CaF2 (space group Pnma), temperature: 300
functional: Boltzmann equation in r2SCAN+rVV10
directionally averaged lattice thermal conductivity κL at room temperature from the r2SCAN phonon BTE: 3.19 W/m-K
expt.: CaF2 (fluorite, Fm-3m): thermal conductivity 10 W/(m K) (273 K)

terbium oxide chloride (TbOCl) (space group R-3m)
functional: Boltzmann equation in r2SCAN+rVV10
directionally averaged lattice thermal conductivity κL at room temperature from the r2SCAN phonon BTE: 13.72 W/m-K
minimum over directions of the lattice thermal conductivity κl at room temperature from r2SCAN Boltzmann transport: 1.69 W/m-K
ratio of coherence conductivity κc to total lattice thermal conductivity κL at room temperature (BTE with the r2SCAN functional): 0.0 %
mode-averaged phonon linewidth normalized by frequency at room temperature in r2SCAN with van der Waals corrections: 1.0 %
maximum-to-minimum directional phonon thermal conductivity ratio at room temperature from vdW-corrected r²SCAN: 11.7